Calculated properties

With r2SCAN, we obtain for Y6Au5 [Immm] an interband ε2 at 0.5 eV of 107, an interband ε2 at 0.75 eV of 66, an interband ε2 at 1 eV of 34, an interband ε2 at 1.25 eV of 20, an interband ε2 at 1.5 eV of 12 and an interband ε2 at 2 eV of 7.6.

With r2SCAN, we obtain for Rh2PdMgO6 [Cmmm] an interband ε2 at 0.5 eV of 19, an interband ε2 at 0.75 eV of 12, an interband ε2 at 1 eV of 4.8, an interband ε2 at 1.25 eV of 3.8, an interband ε2 at 1.5 eV of 3.2 and an interband ε2 at 2 eV of 2.8.

Calculations on Ca3Ag6In5 [Immm] with r2SCAN yield an interband ε2 at 3 eV of 7.7 and an interband ε2 at 5 eV of 4.5.

With r2SCAN, we obtain for Nb2Ni2GeSi [Pmc21] an interband ε2 at 3 eV of 15 and an interband ε2 at 5 eV of 13.

With r2SCAN, we obtain for Cr2As [P-62m] an interband ε2 at 0.5 eV of 20, an interband ε2 at 0.75 eV of 24, an interband ε2 at 1 eV of 21, an interband ε2 at 1.25 eV of 21, an interband ε2 at 1.5 eV of 14 and an interband ε2 at 2 eV of 14.

With r2SCAN, we obtain for MnTiP [P-62m] an interband ε2 at 3 eV of 14 and an interband ε2 at 5 eV of 8.8.

With r2SCAN, we obtain for Ir2La3Ge7 [Cmmm] an interband ε2 at 0.5 eV of 52, an interband ε2 at 0.75 eV of 34, an interband ε2 at 1 eV of 31, an interband ε2 at 1.25 eV of 24, an interband ε2 at 1.5 eV of 21 and an interband ε2 at 2 eV of 22.

Calculations on BiPd6Sc12 [Im-3] with r2SCAN yield an interband ε2 at 3 eV of 9.0 and an interband ε2 at 5 eV of 9.0.

With r2SCAN, we obtain for Au2CuSi [Imm2] an interband ε2 at 0.5 eV of 50, an interband ε2 at 0.75 eV of 52, an interband ε2 at 1 eV of 41, an interband ε2 at 1.25 eV of 27, an interband ε2 at 1.5 eV of 21 and an interband ε2 at 2 eV of 23.

Calculations on AuAg6Mg [P4/mmm] with r2SCAN yield an interband ε2 at 3 eV of 3.4 and an interband ε2 at 5 eV of 3.9.

Calculations on Pd3BiO6 [Cmmm] with r2SCAN yield an interband ε2 at 3 eV of 10 and an interband ε2 at 5 eV of 6.4.

Calculations on Au3Pd2Sc3 [P-62m] with r2SCAN yield an interband ε2 at 0.5 eV of 84, an interband ε2 at 0.75 eV of 43, an interband ε2 at 1 eV of 33, an interband ε2 at 1.25 eV of 29, an interband ε2 at 1.5 eV of 21 and an interband ε2 at 2 eV of 14.

With r2SCAN+rVV10, we obtain for Hf4AgTe8 [F-43m] an interband ε2 at 3 eV of 5.6 and an interband ε2 at 5 eV of 9.0.

With r2SCAN, we obtain for InPt3Sc2 [P-3m1] an interband ε2 at 0.5 eV of 137, an interband ε2 at 0.75 eV of 67, an interband ε2 at 1 eV of 33, an interband ε2 at 1.25 eV of 17, an interband ε2 at 1.5 eV of 10 and an interband ε2 at 2 eV of 6.1.

With r2SCAN, we obtain for PtLa2O4 [I4/mmm] an interband ε2 at 3 eV of 1.4 and an interband ε2 at 5 eV of 4.2.

Calculations on Ga5Mg2 [C2/m] with r2SCAN yield an interband ε2 at 0.5 eV of 178, an interband ε2 at 0.75 eV of 130, an interband ε2 at 1 eV of 90, an interband ε2 at 1.25 eV of 65, an interband ε2 at 1.5 eV of 50 and an interband ε2 at 2 eV of 26.

With r2SCAN, we obtain for BaNi5Sb3 [Cmcm] an interband ε2 at 0.5 eV of 67, an interband ε2 at 0.75 eV of 47, an interband ε2 at 1 eV of 35, an interband ε2 at 1.25 eV of 24, an interband ε2 at 1.5 eV of 20 and an interband ε2 at 2 eV of 13.

Calculations on La6Mg5Ga [Cmmm] with r2SCAN yield an interband ε2 at 0.5 eV of 45, an interband ε2 at 0.75 eV of 32, an interband ε2 at 1 eV of 34, an interband ε2 at 1.25 eV of 35, an interband ε2 at 1.5 eV of 29 and an interband ε2 at 2 eV of 19.

Calculations on InAgCa [Pnma] with r2SCAN yield an interband ε2 at 0.5 eV of 46, an interband ε2 at 0.75 eV of 41, an interband ε2 at 1 eV of 37, an interband ε2 at 1.25 eV of 33, an interband ε2 at 1.5 eV of 27 and an interband ε2 at 2 eV of 22.

Calculations on Fe2Cr3Si2 [R3m] with r2SCAN yield an interband ε2 at 0.5 eV of 15, an interband ε2 at 0.75 eV of 27, an interband ε2 at 1 eV of 19, an interband ε2 at 1.25 eV of 26, an interband ε2 at 1.5 eV of 28 and an interband ε2 at 2 eV of 32.

With r2SCAN, we obtain for Ni2Ge (dinickel germanide) [P21/m] an interband ε2 at 3 eV of 10 and an interband ε2 at 5 eV of 9.9.

Calculations on In9Ni2Ba [P6/mmm] with r2SCAN yield an interband ε2 at 3 eV of 14 and an interband ε2 at 5 eV of 4.6.

Calculations on Zn3ScY2 [P-3m1] with r2SCAN yield an interband ε2 at 3 eV of 13 and an interband ε2 at 5 eV of 5.5.

Calculations on MgLiGe [Pmmn] with r2SCAN yield an interband ε2 at 3 eV of 29 and an interband ε2 at 5 eV of 6.8.